Calculated properties

crystal, space group, theory, E_coh (AFQMC) [eV atom⁻¹], correlation fraction of the cohesive energy (E_coh^corr/E_coh) [%]
AlCsO2, Fd-3m, AFQMC on cohesion (with the RPA's size correction), 5.30, 33